Simulation summary

compound; case; functional; remark; result
Na2Si2O5 (amorphous); reaction Na-O + H2 → Na-H + H-O of one molecule with one Na-O bond, one 2.24-Å bond chosen as typical, the Na under attack bonded to 5 O, the departing O to 1 Si and 3 Na at 86°, 116° and 120° to that bond, molecule next to it, not yet reacted; r²SCAN+rVV10; "a learned potential made the glass; other bonds change too"; "net atomic charge on the attacked Na (Bader) 0.88 e; Bader charge of the leaving oxygen -1.60 e; partial charge (Bader) on the attacking H of the molecule -0.05 e; transferred-H Bader charge 0.05 e"
first transition state in the aqueous cleavage of the Si-Ge bond of SiH2-Ge on an edge of a ten-atom cage cut from silicon and capped with H, as on a (100) face, with Si elsewhere (a cluster model of SiGe) by F⁻; "3 further explicit waters, etchant at 1 mol/L, associative path; at this point: Si-F forms"; B3LYP-D4/C-PCM; -; "silicon–germanium separation along the bond to the leaving group 2.458 Å; magnitude of the imaginary vibrational frequency 107 cm⁻¹; Si···F distance for the bond being formed 2.270 Å; angle of the bond being formed to the leaving-group bond 173 °"